{"compound": "ScZrRu2", "space_group": "Fm-3m", "method": "LAK", "remark": "doubtful: the average over energy may be far from the value at the Fermi level itself, and can even change the other way", "density of states within about 0.4 eV of the Fermi level [states/eV per atom]": 0.443}
{"compound": "Ti3C2Si MAX phase", "system": "Nb_{Ti} center (3-fold site), site fraction 1/24", "method": "r²SCAN", "substitution energy [eV]": 0.5}